Computed values

Formula, Symmetry, Case, Functional, Remark, Result
the C11b MoSi2(110) / CsCl-type IrAl(110) junction, -, "listed from the bottom up, matched at 8:11 surface cells, strained by up to 2%, each crystal's close-packed rows turned from the last one's by 13°", r2SCAN, an idealized interface, interlayer spacing (between the lower MoSi2 and the upper IrAl) 2.34 Å; shortest Si(lower MoSi2)–Al(upper IrAl) interatomic distance 2.55 Å; shortest Si(lower MoSi2)–Ir(upper IrAl) interatomic distance 2.40 Å; shortest Mo(lower MoSi2)–Al(upper IrAl) interatomic distance 2.53 Å; shortest Mo(lower MoSi2)–Ir(upper IrAl) interatomic distance 2.50 Å
low-density a-InGaZnO4 (ρ = 5.24 g/cm³), -, "In atom (neighbours O at 2.03, 2.16, 2.21 and 2.24 Å; nearest metal In at 3.03 Å; 2.46 Å from the defect) at an O vacancy (charge +1; the missing O was bonded to 2 In and 2 Zn; nearest metals In at 2.2 Å, Zn at 2.4 Å, In at 2.5 Å, Zn at 2.6 Å and Ga at 3.7 Å)", r2SCAN, not checked against measurements; a learned potential made the glass; this method's Ga and In couplings were 30 to 70% too small in two measured radicals; the isotropic part lacks core polarization; this form is never the stable one in HSE06, Fermi contact term for ¹¹⁵In 1807 MHz; ¹¹⁵In A-tensor principal value (smallest by absolute value) 1762 MHz; ¹¹⁵In HFCC (intermediate-magnitude principal component) 1767 MHz; ¹¹⁵In hyperfine interaction along the principal axis of strongest coupling 1892 MHz
wurtzite Al0.67Sc0.33N with 8.33% Ga on the cation sublattice, -, "(0001) thin film under +3% biaxial strain, one quasirandom Al28Sc16Ga4N48 supercell", r2SCAN+rVV10, not checked against measurements, stiffened longitudinal acoustic velocity along c 8.14 km s⁻¹
product complex of the gas-phase protolysis Mo(CH2CHCH2)Cp(CO)2 + N2H4 → Mo(CH2CHCH2)(NH2NH)(CO)2 + CpH, -, singlet state, ωB97M-V//ωB97X-D3(BJ), not checked against measurements, "enthalpy minus the summed enthalpies of the isolated reactants, all at 298 K 104.5 kJ mol⁻¹"
wurtzite GaN co-doped with Zn (16.7% of cation sites) and Hf (16.7% of cation sites), -, "zero stress, one Ga32Zn8Hf8N48 special quasirandom structure (SQS), single-domain", r2SCAN, the same calculation in r2SCAN+rVV10 missed its lab check, "piezoelectric tensor component d33 8.0 pm/V; piezoelectric tensor component d31 -3.2 pm/V; piezoelectric tensor component d15 -3.1 pm/V; effective piezoelectric coefficient d33,f of a clamped film along c 5.35 pm/V"
amorphous In-Ga-O with In:Ga = 1:2, -, "O atom (bonded to 2 In and 2 Ga; 3.08 Å from the defect) at an O vacancy holding one H (charge +1; as H on metal; the missing O was bonded to 2 In and 1 Ga; nearest metals Ga at 1.9 Å, In at 2.2 Å, In at 2.4 Å, Ga at 3.0 Å and Ga at 3.4 Å)", r2SCAN, "not checked against measurements; a learned potential made the glass; without the cell's charged background, about 0.2 eV higher per unit of positive charge; with the core hole its sign may differ", initial-state contribution to the O 1s binding energy shift from the average over O atoms in the defect-free film 0.69 eV; change in the atom's initial-state O 1s binding energy on introducing the defect 0.21 eV
gas-phase dissociative ionization e⁻ + Ge(vinyl)4 → Ge(vinyl)3 + C2H3⁺ + 2 e⁻, -, -, B2GP-PLYP-D3(BJ)//ωB97X-D3(BJ), not checked against measurements, thermochemical threshold at 0 K 12.27 eV
Ge, Fd-3m, "Sn substituting for Ge at the 30° Shockley partial, Burgers vector 1/6⟨112⟩, line along ⟨110⟩, glide plane (111), core structure: glide set, with its core atoms paired along the line, one defect per 16.1 Å of line", r2SCAN, -, "dNN(Sn) at the dislocation core, q = 0 2.58 Å; net atomic charge of Sn at the dislocation core from Löwdin population analysis, charge state 0 0.26 e; distance of the lowest-energy site from the dislocation core centre, charge state 0 3.3 Å; ΔV/V (Voronoi) of its most favorable site in the clean core (q = 0) 5.8 %"
monoclinic Ga2O3, -, "N replacing O, O site (CN = 3, 2 tetrahedral Ga neighbors), Q = -1, w/o free-carrier scattering, defect conc. 1E20/cm3", HSE06 (partly with r2SCAN force constants) + T-matrix and Boltzmann transport, the same calculation in r2SCAN missed its lab check on dopants that give free carriers; the defect's scattering is probably a little low, mode-averaged phonon-defect scattering rate at 1.5 THz with only the interatomic force constants (IFCs) perturbed 0.26 ns⁻¹; mode-averaged phonon-defect scattering rate at 2 THz with only the interatomic force constants (IFCs) perturbed 1.4 ns⁻¹; mode-averaged phonon-defect scattering rate at 3 THz with only the interatomic force constants (IFCs) perturbed 4.6 ns⁻¹; mode-averaged phonon-defect scattering rate at 4 THz with only the interatomic force constants (IFCs) perturbed 22 ns⁻¹; mode-averaged phonon-defect scattering rate at 6 THz with only the interatomic force constants (IFCs) perturbed 36 ns⁻¹
hydroxylated wurtzite ZnO(0001) (5.6 bridging OH/nm²), -, "surface Zn atom (bonded to 3 O, and to C of the adsorbate; 1.1 Å below the adsorbate-free surface's top heavy atom) beside reacted GaMe3 (split into C2H6Ga (on O) and CH3 (on Zn)), adsorbate coverage of 0.92 per nm²", PBEsol ΔSCF on r2SCAN+rVV10 geometries, "its lab check passed, but had no case like this; the slab has an unscreened polarization field; the slab's own field lowers the top's lines by roughly 0.2 eV against the substrate's; other products may be lower", Zn 2p3/2 CLS relative to the substrate component -0.27 eV
W replacing one Si atom at a depth of 3.1 Å in Ni-terminated δ-Ni2Si(100), -, lattice parameters b < a < c, r2SCAN+rVV10 on rescaled rev-vdW-DF2 geometries, the same calculation in rev-vdW-DF2 missed its lab check on pure metals; the clean slab may be magnetic, substitutional energy of W at the Si site (μ_W and μ_Si from the pure solids) 3.01 eV
argutite (GeO2), -, "interstitial H atom, energetically preferred configuration in each charge state", DD-r2SCAN, not checked against measurements, "lowest eigenvalue of the elastic dipole tensor in charge state +1, with the Fermi level at the VBM (positive for lattice expansion) -1.5 eV; intermediate principal value of the elastic dipole tensor (positive = expansive) for charge state +1, Fermi level at the VBM 4.3 eV; P1 in the +1 charge state for EF = Ev (elastic dipole principal values ordered P1 ≥ P2 ≥ P3, positive for dilatation of the crystal) 11.6 eV"